Simulation summary

Crystal	Symmetry	System	Method	Remark	Result
scrutinyite-type SnO2	-	(001) surface plane, film 10.5 angstroms in thickness	SevenNet-0 (machine-learned potential)	-	surface energy 1.32 J/m2
Ga2InN3	P3m1	neutral Ga vacancy (site 2 of 2), 24-atom cell, from the pure elements	PBE+D3	doubtful: it includes the strain energy of another functional's geometry	defect formation energy 6.98 eV
zinc-blende CdS	F-43m	Br substituting for S, 1 in 16	GGA-PBEsol	doubtful	substitution energy 0.75 eV
TaWMoP3	P3m1	neutral Ta-on-W antisite, 24-atom cell, from the pure elements	optB88-vdW	doubtful: it includes the strain energy of another functional's geometry	defect formation energy -1.02 eV
InGaSeTe	R3m, rhombohedral	-	DFT-LDA	-	mean electron mass 0.06 m_e
AlInO3	R3c, rhombohedral	(11-20) surface plane, film 5.2 angstroms in thickness	DFT-LDA	-	ionization energy 6.78 eV
Ag2MgZn3	Cmcm, orthorhombic	-	PET-OMAD-S (machine-learned potential)	doubtful: the cell and its end members may not have kept one structure	energy of mixing from AgZn2 and AgMg2 in the P63/mmc structure -31.53 meV/atom
MoTe2	P21/m, monoclinic	2D sheet, 2 layers thick	PBE+D3(BJ)	-	cleavage energy 0.61 J/m2